At the DFT (r2SCAN) level, Sc4SnTe4 (C2/m) shows a calculated bandgap of 0.0 eV.